Within r²SCAN, tetragonal magnesium molybdenum oxide (MgMo₂O₄) (space group I-4m2) is found to have an atomic volume of 10.7 Å^3/atom. Nb11Tc7O52 (space group P3) was studied in r²SCAN, where its ΔHf equals -2.20 eV/atom. Within derived from the RPA on formation and cohesion (on r²SCAN's orbitals), hexagonal delafossite YCuO₂ is found to have a formation energy per oxygen atom in the random phase approximation of -5.31 eV. Within HSE06, monoclinic radium lead molybdenum oxide (Ra₂PbMoO₆) (space group C2/m) is found to have a ΔHf of -2.14 eV/atom. Within r²SCAN+U, rhombohedral Na₁₄Cu₂Os₇Ta₉O₄₈ (space group R-3) is found to have a ΔHf of -2.26 eV/atom. cubic silver zinc arsenide (AgZnAs) (space group F-43m) was studied in r²SCAN+rVV10, where its theoretical density equals 7.41 g/cm³, its cohesive energy equals 2.60 eV/atom and its density of states at the Fermi level equals 0.232 per eV per atom. Within r²SCAN, hexagonal tungsten beryllium boride (WBeB) (space group P6₃/mmc) is found to have an atomic volume of 9.2 Å^3/atom. cubic lithium manganese nitride (Li₆MnN₄) (space group P-43m) (j: 0.1, double counting: fixed, bands: r2scan, kelvin: 600) was studied in r²SCAN+DMFT at 600 K with J = 0.1 eV and a fixed double counting, paramagnetic, where its DMFT-calculated electronic gap of the paramagnet equals 0.0 eV, its DMFT mass renormalization equals 1.45, its Sommerfeld parameter γ per f.u. in dynamical mean-field theory (DMFT) equals 28.1 mJ/(mol K²), its maximum persistent local magnetic moment along one axis in the paramagnetic state (DMFT) equals 0.45 μB and its highest DMFT-calculated instantaneous local moment along the quantization axis equals 1.67 μB. YZn3GaBi4 (space group P1) was studied in r²SCAN+rVV10, where its atomic volume equals 25.8 Å^3/atom. Ti4CdB6 (space group P-6m2) was studied in r²SCAN, where its theoretical density equals 5.32 g/cm³, its formation energy with respect to competing phases equals 21 meV/atom, its cohesive energy equals 6.09 eV/atom and its density of states at the Fermi level equals 0.17 per eV per atom. orthorhombic HoFe₂SiC (space group Cmcm) was studied in r²SCAN, where its theoretical density equals 7.86 g/cm³, its formation energy with respect to competing phases equals -18 meV/atom and its density of states at the Fermi level equals 0.32 per eV per atom. orthorhombic titanium ruthenium oxide (Ti₂RuO₅) (space group Pmn2₁) was studied in r²SCAN+U, where its ΔHf equals -2.66 eV/atom.